Mg2SnAs2Se (space group No. 119)
functional: r2SCAN
density: 4.04 g/cm³
energy above competing phases: 18 meV/atom
cohesive energy: 3.24 eV/atom

antiperovskite Sr3SbN (space group Pm-3m)
functional: r2SCAN
density: 4.75 g/cm³
cohesive energy: 3.68 eV/atom

InAsTe (space group No. 62)
functional: rev-vdW-DF2
density: 5.82 g/cm³
energy above competing phases: 54 meV/atom
measured: InAsTe (cubic): density 6.1 g/cm³ (calculated from lattice parameter, X-ray diffraction)

Li2CoMnV2(BO3)4 (space group No. 3)
functional: r2SCAN
density: 3.85 g/cm³
energy above competing phases: 50 meV/atom
cohesive energy: 6.00 eV/atom

Cu2AlBTe4 (space group I-4)
functional: r2SCAN
density: 5.73 g/cm³
energy above competing phases: 94 meV/atom
cohesive energy: 3.47 eV/atom

Mg3Pb2 (space group No. 167)
functional: r2SCAN
density: 6.08 g/cm³
cohesive energy: 2.22 eV/atom
states at Fermi level: 0.252 per eV per atom

Cu2CdSiSe2S2 (space group No. 5)
functional: r2SCAN
density: 4.93 g/cm³
energy above competing phases: 12 meV/atom
cohesive energy: 3.61 eV/atom

P4Se3 (tetraphosphorus triselenide) (space group No. 11)
functional: r2SCAN+rVV10
density: 3.21 g/cm³
energy above competing phases: 23 meV/atom
cohesive energy: 3.23 eV/atom

CrVO4 (chromium vanadate) (space group No. 12)
functional: r2SCAN+U
density: 4.08 g/cm³

TiWO4 (space group No. 11)
functional: r2SCAN
density: 7.34 g/cm³
energy above competing phases: 135 meV/atom
cohesive energy: 6.58 eV/atom
states at Fermi level: 0.13 per eV per atom

δ-strontium metasilicate
functional: r2SCAN
density: 3.84 g/cm³
energy above competing phases: 16 meV/atom
cohesive energy: 6.25 eV/atom
measured: SrSiO3 (hexagonal SrSiO3): density 3.65 g/cm³ (single crystal)

delafossite AgScO2 (space group No. 166)
functional: r2SCAN
density: 5.57 g/cm³
energy above competing phases: -32 meV/atom
cohesive energy: 5.64 eV/atom

FeCo4Ga (space group No. 12)
functional: r2SCAN
density: 8.71 g/cm³
energy above competing phases: 55 meV/atom
cohesive energy: 4.52 eV/atom
states at Fermi level: 0.68 per eV per atom

MgCu3 (space group No. 194)
functional: r2SCAN
density: 6.87 g/cm³
energy above competing phases: 57 meV/atom
cohesive energy: 3.39 eV/atom
states at Fermi level: 0.25 per eV per atom

Li2Ti4C5 (space group No. 164)
functional: PBEsol
density: 4.07 g/cm³
energy above competing phases: 279 meV/atom
states at Fermi level: 0.55 per eV per atom

CdSbAs (space group Pna21)
functional: r2SCAN
density: 5.44 g/cm³
energy above competing phases: 22 meV/atom
cohesive energy: 2.25 eV/atom